First-principles data

Task: estimate the r2SCAN+rVV10 result for rhombohedral ScSbS3 (No. 161).
Answer: mean atomic volume 24 Å³/atom

Task: estimate the r2SCAN+rVV10 result for monoclinic YAlAs2 (No. 14).
Answer: mean atomic volume 24 Å³/atom

Task: estimate the r2SCAN+rVV10 result for cubic Sr8ON4 (No. 216).
Answer: theoretical band gap 0.5 eV

Task: estimate the optB86b-vdW result for rhombohedral Zn2In2S5 (No. 160).
Answer: magnetization M 0.0 μB/atom

Task: estimate the DFT (r2SCAN) result for hexagonal Ta4MnC3(10-10) surface (No. 194).
Answer: E_vac − EF 3.8 eV

Task: estimate the DFT (r2SCAN) result for monoclinic SnMoO4 (No. 5).
Answer: theoretical density 4.09 g/cc, energy relative to competing phases 131 meV/atom and energy of cohesion 5.23 eV per atom

Task: estimate the DFT (r2SCAN) result for orthorhombic InWN3 (No. 61).
Answer: formation energy -0.2 eV per atom

Q: What does r2SCAN+rVV10 give for monoclinic MoMn3As3 (No. 12)?
A: The theoretical density is 6.96 g/cc, the energy relative to competing phases is 37 meV/atom, the energy of cohesion is 4.01 eV per atom and the density of states at the Fermi level is 0.44 per eV per atom.

Task: estimate the vdW-DF3-opt2 result for monoclinic BiB4N4 (No. 14).
Answer: magnetization M 0.0 μB/atom

Q: What does DFT (r2SCAN) give for rhombohedral CaY3H6 (No. 166)?
A: The G-modulus is 39 GPa and the Young's modulus of elasticity is 97 GPa.

Task: estimate the DFT (r2SCAN) result for orthorhombic Zr5GaBi (No. 62).
Answer: theoretical density 7.70 g/cc, energy relative to competing phases 100 meV/atom, energy of cohesion 5.15 eV per atom and density of states at the Fermi level 0.61 per eV per atom

Task: estimate the r2SCAN+rVV10 result for orthorhombic AgSbSe (No. 62).
Answer: theoretical density 5.92 g/cc, energy relative to competing phases 70 meV/atom and energy of cohesion 2.98 eV per atom